DFT results

## delafossite silver aluminium oxide (space group R-3m), biaxially strained by -0.75% in the (10-10) plane
HSE06 results
calculated lowest direct bandgap: 4.144 eV

## NaTl2GaF6 (space group P-3m1)
HSE06 results
calculated lowest direct bandgap: 6.119 eV

## Mg2HgZn2Te5 (space group R3m)
PBEsol+U results
calculated lowest direct bandgap: 0.608 eV

## Mg2Zn3S4Se (space group I-4m2)
PBE0 results
calculated lowest direct bandgap: 4.159 eV
Voigt–Reuss–Hill shear modulus: 26.32 GPa
E_Hill: 69.72 GPa
C11: 111.8 GPa
C12: 30.98 GPa
C13: 54.97 GPa

## ordered In0.6Al0.4N (space group I-4m2)
B3PW91 results
calculated lowest direct bandgap: 1.877 eV
experiment: In0.6Al0.4N (alloy, P63mc): optical gap = 2.3 eV (film, 298 K, apparent gap, high residual carrier concentration, optical transmittance)

## BaMgSbF (space group P4/nmm)
HSE06 results
calculated lowest direct bandgap: 1.773 eV

## Ce2N2S (space group P-3m1)
DD-RSH-CAM results
calculated lowest direct bandgap: 2.435 eV

## MoBr6 (space group P-31m), at 3 GPa
HSE06+D3(BJ) results
calculated lowest direct bandgap: 0.454 eV

## Be4CdTe5 (space group I-4m2), +1.6% uniaxial deformation along [001], cell otherwise fixed
HSE06 results
calculated lowest direct bandgap: 2.559 eV
E_strained − E_unstrained: 1.843 meV/atom
uniaxial normal stress (compression negative): 1.489 GPa

## Bi3AsSe6 (space group R3m)
evGW0@r2SCAN results
calculated lowest direct bandgap: 0.443 eV

## yttrium orthoarsenate (space group I41/a), lattice parameters set to ScAsO4 values
HSE06 results
calculated lowest direct bandgap: 7.039 eV

## 15R-SiC (space group R3m), +1.6% uniaxial strain along [11-20]
revPBE0 results
calculated lowest direct bandgap: 4.984 eV
E_strained − E_unstrained: 3.964 meV/atom
uniaxial normal stress (compression negative): 7.584 GPa
experiment: unstrained SiC (3C, F-43m): smallest direct gap = 6.0 eV (298 K)

## aluminium antimonide (space group P42/mnm), lattice parameters set to GaSb values
GLLB-SC results
calculated lowest direct bandgap: 1.813 eV
experiment: AlSb (F-43m): smallest direct gap = 2.22 eV (single crystal, 300 K, p-type, electroreflectance)

## Zr3S2Se4 (space group P-3m1), biaxially strained by +1% in the (0001) plane
SCAN+rVV10 results
calculated lowest direct bandgap: 1.053 eV

## alpha-anhydrous beryllium sulfate, P = 4.5 GPa
GW (G₀W₀@PBEsol) results
calculated lowest direct bandgap: 11.09 eV

## SnZrF6 (space group Fm-3m)
PBEsol results
calculated lowest direct bandgap: 4.206 eV